Computed values

r2SCAN+rVV10 run on C10H8ClNO (space group P-1) finished: hole effective mass mh* at 5° from [010] = 3.7 m_0, valence-band hole effective mass at an angle of 14° to the reciprocal axis c* = 18 m_0, hole effective mass at 22° from the a axis = 34 m_0
r2SCAN+rVV10 run on AsCl5 (space group Pmmn) finished: hole effective mass along b = 2.0 m_0, mh* along a = 8.8 m_0, effective mass of holes in the c direction = 9.5 m_0
r2SCAN meta-GGA run on triclinic BiSrBaSbO6 (space group P-1) finished: effective hole mass 5° away from the [110] direction = 0.43 m_0, effective hole mass 21° away from the [1−10] direction = 2.1 m_0, effective hole mass 20° away from the [10−1] direction = 2.3 m_0
r2SCAN meta-GGA run on Pr6Si4S17 (space group P-1) finished: hole effective mass at 8° from the a axis = 5.3 m_0, valence-band hole effective mass at an angle of 9° to the reciprocal axis c* = 12 m_0, hole effective mass mh* at 5° from [010] = 17 m_0